First-principles data

PBE0-D3(BJ) gives the gas-phase reaction SnH3Me → SnH2 + CH4 (remark: not checked against measurements) an enthalpy change of the reaction at 298 K of 59.3 kJ/mol and a reaction entropy ΔS$_{r}$ (298 K, 1 bar) of 132 J/(mol K).
r²SCAN + one-dimensional multiphonon theory with HSE06 coupling predicts that a vacancy on the C sublattice in 4H-silicon carbide (at a cubic (k) C lattice site, total spin moment 0 μB in the +2 charge state and 1 μB in the +1 charge state) (remark: from an extrapolated curve; other routes probably dominate; such values missed their lab check badly, and real capture can be far faster) has a direct multiphonon electron capture cross-section at room temperature, charge state +2 of 1.5e-18 cm².
r²SCAN+rVV10 with HSE06 band edges gives La replacing Sb in rhombohedral antimony telluride [R-3m] (at the chemical-potential limit giving the lowest formation energy, Δμ(La) = -4.46 eV, Δμ(Sb) = 0 eV (elemental references)) (remark: an unsure finite-size correction; not checked against measurements) a formation energy in the 0 charge state with the Fermi level at the valence band maximum of 0.82 eV and a formation energy with the Fermi level at midgap of 0.82 eV.
LAK on r²SCAN geometries gives an O atom (bonded to 1 In and 2 Ga; 2.65 Å from the defect) at an O vacancy holding two H (charge 0; as two H on metals; the missing O was bonded to 1 In and 2 Ga; nearest metals Ga at 1.8 Å, In at 2.1 Å, Ga at 2.5 Å, Zn at 3.3 Å and Ga at 3.4 Å) in amorphous 2:3:1 indium-gallium-zinc oxide (remark: such values missed their lab check; a learned potential made the glass) an oxygen-17 quadrupolar coupling C_Q of 4.69 MHz.
RPBE predicts that the Al vacancy on Al-terminated θ-CuAl2(211) (unreconstructed surface, lowest-energy termination) (remark: the same calculation in r2SCAN missed its lab check on pure metals' adatoms; this ideal face wouldn't be stable in equilibrium) has a migration energy barrier in the [-111] direction of 0.42 eV, an Arrhenius activation energy for diffusion (formation + migration) in direction [-111], stoichiometric material at 300 °C of 0.77 eV, an energy barrier to migration at right angles to [-111] of 0.52 eV and a diffusion activation energy Q = E$_{f}$ + E$_{m}$ across [-111], stoichiometric crystal at 300 °C of 0.87 eV.
r²SCAN+rVV10 gives the reaction In* + 3 F* + 3 HCl(g) → In vacancy + InCl3(g) + 3 HF(g) at a top In atom (originally bonded to 6 F) on InF$_{3}$(01-12) facet (cell area 1.17 nm²) (remark: this method missed its lab check on which materials etch) a net reaction energy per atom removed of 3.23 eV.
PBEsol ΔSCF on r²SCAN+rVV10 geometries predicts that an F atom (bonded to C; one of 6 alike) of intact adsorbed hexafluorobutadiene on bare Si(100), with buckled dimers (p(2×2)) (coverage 0.85 per nm²) (remark: its lab check passed, but had no case like this) has a F 1s binding energy (referenced to the vacuum level of the adsorbate-free surface, calibrated to one measured line) of 691.14 eV.
ωB97M-V/SMD//B3LYP-D4 with 12 explicit outer waters gives [GeCl$_{3}$(OH)$_{2}$]⁻(aq) (trigonal-bipyramidal geometry, singlet state) a net IAO charge on the outer-sphere waters of -0.14 e.
LAK on r²SCAN geometries gives rhombohedral (R3m) InGaZnO$_{4}$ in which 6.25% of the In is replaced by Zr ([Zr] = 7.7×10²⁰ cm⁻³) (Ga and Zn on separate crystal planes, periodically arranged neutral dopants, cell fixed to the undoped r2SCAN one, spin-orbit interaction omitted) (remark: the same calculation in HSE06 missed its lab check) a calculated band gap change of the undoped host at the same electron concentration in a jellium background of 0.010 eV, an increase in the optical gap ΔE$_{g}$,opt (undoped host, equal electron density in jellium) of 0.990 eV, a conductivity effective mass of the undoped host with an equal electron concentration in jellium of 0.393 mₑ and an intraband plasma frequency of the pure host at equal electron doping with a homogeneous neutralizing background of 1.64 eV.
BEEF-vdW on rev-vdW-DF2 geometries gives an ordered monolayer of the sulfonic acid C4H10O3S (R-SO3H → RSO3* + H*, R = butyl, H* on a surface anion) on pristine (-111) facet of monoclinic-phase HfO$_{2}$ (grafting density 2.29 molecules/nm², 1 per simulation cell) (remark: this kind of calculation missed its lab check; such changes were mostly too negative) a coating-induced work function change Δφ from the vacuum level shift under flat-band conditions of -1.25 eV.
r²SCAN gives a Ga atom (neighbours O at 1.82, 1.88 and 1.90 Å; nearest metal Zn at 2.90 Å; 1.72 Å from the defect) with the most spin in its sphere at an O vacancy (charge +1; the missing O was bonded to 2 Ga and 1 Zn; nearest metals Ga at 1.7 Å, Ga at 1.7 Å, Zn at 2.0 Å, Zn at 3.1 Å and Zn at 3.5 Å) in amorphous 1:3:6 indium-gallium-zinc oxide (remark: not checked against measurements; a learned potential made the glass; this method's Ga and In couplings were 30 to 70% too small in two measured radicals; the isotropic part lacks core polarization; this form is never the stable one in HSE06) a Ga-69 isotropic HFCC of 2631 MHz, a smallest-magnitude ⁶⁹Ga A-tensor principal value of 2552 MHz, a ⁶⁹Ga hyperfine tensor eigenvalue of second-largest magnitude of 2554 MHz and a gallium-69 principal hyperfine parameter A of largest magnitude of 2785 MHz.
HSE06 (relaxed in HSE06) gives interstitial H in amorphous InGaZnO4 (168-atom sample no. 3, Fermi level at the conduction band minimum, against ½H2) (remark: a learned potential made the glass; not checked against measurements) a minimum formation energy among the sites for charge +1 of -1.33 eV and a ΔE$_{f}$(q = -1) at the lowest-energy site, with q = -1 limited to the hydride of 0.46 eV.
r²SCAN predicts that a freestanding nanowire (growth direction [111], diameter 1.24 nm) of niobium [Im-3m] (19 atoms per unit cell, T = 300 K, transport along the wire axis, projected onto atomic spheres) (remark: magnetic here, unlike the bulk, perhaps spuriously; functionals differ widely on its moments) has a relative contribution of under-coordinated atoms to the ballistic conductance of 75.0 %.
r²SCAN-D4//PBE0-D3(BJ) predicts that the gas-phase reaction Si(NHtBu)(NMe2)3 → Si(NH2)(NMe2)3 + Me2C=CH2 (remark: not checked against measurements) has an enthalpy change of the reaction at 298 K of 59.9 kJ/mol.
HSE06-D3(BJ)//r²SCAN+rVV10 gives the reaction ZrCl3* + F* → Zr vacancy + ZrFCl3(g) at a top Zr atom (originally bonded to 6 F) on amorphous-phase ZrF$_{4}$ (cell area 1.39 nm²) (remark: not checked against measurements; a state may be metastable; one site of one small amorphous model) an E$_{des}$(etch product) of 1.88 eV.
r²SCAN+rVV10//rev-vdW-DF2 gives the reaction MoHCp2* → MoCp2* + H* on Si-terminated Mo3Si(110) (remark: the same calculation in rev-vdW-DF2 missed its lab check) an intrinsic activation energy of the surface step, from the adsorbed reactant of 0.64 eV.